Calculated properties

formula  method  result
SnS2 on GeBi2Te4  r²SCAN+rVV10 with HSE06 band edges  conduction band lineup (SnS2 measured from GeBi2Te4) -0.0383 eV
IrO2 (100) on top of fcc Co (110)  r²SCAN+rVV10  ideal work of separation 3.29 J/m²; shortest film–substrate distance 1.83 angstrom; contact potential difference 1.45 eV
hexagonal C (0001) on top of CaCN2 (01-12)  r²SCAN+rVV10  shortest film–substrate distance 3.07 angstrom; interface dipole -0.299 eV
CaO (100) on top of BaGeF6 (11-20)  r²SCAN+rVV10  ideal work of separation 0.511 J/m²; shortest film–substrate distance 2.36 angstrom; interface dipole -0.851 eV